Calculated properties

Zn4TeS3 (P-43m, No. 215), (210) surface
functional: r2SCAN+rVV10
surface energy: 0.85 J/m²